Simulation summary

## GaAlAsSb (P3m1)
PET-OMAD-S (machine-learned potential) results
bulk elastic modulus: 55 GPa